First-principles data

compound  symmetry  system  functional  remark  total energy with respect to the ferromagnetically initialized calculation [meV per Cr atom]
radium chromium sulfide RaCrS2  P4/nmm, no. 129  no spin  SCAN  doubtful: it includes the strain energy of another functional's geometry  2303
Ga2Cr2SeS5  Cm, no. 8  no spin  HSE06  doubtful: it includes the strain energy of another functional's geometry  3071